Q: What does WC give for La2InGaO6 in R-3 (remark: doubtful: it includes the strain energy of another functional's geometry)?
A: The formation energy referenced to the R-3c phases of LaGaO3 and LaInO3 is 10.08 meV per atom.